compound; space group; case; functional; remark; result; lab value
Al2PAs; P-4m2; neutral P-on-As antisite, 32-atom cell, from the pure elements; PET-OMAD-S (machine-learned potential); -; defect formation energy -0.29 eV; -
rocksalt VC; #225; (001) facet, d_slab = 4.2 Å; SevenNet-l3i5 (machine-learned potential); -; surface energy 1.19 J/m²; VC (Fm-3m): mean surface energy 1.35 J/m²
B2NP; R3m; (11-20) surface, 5.8 Å film; PBE; doubtful: it includes the strain energy of another functional's geometry; surface energy -0.15 J/m²; -
trigonal ordered Al0.5Ga0.5N; #156; (11-20) facet, d_slab = 4.7 Å; PBE; -; electron affinity 3.79 eV; -